First-principles data

rock-salt PbSe (Fm-3m), K on Pb's site by r2SCAN+rVV10 -> closest potassium–selenium distance, charge state -1 3.15 Å, distance of the K atom from the lattice site, charge -1 0.00 Å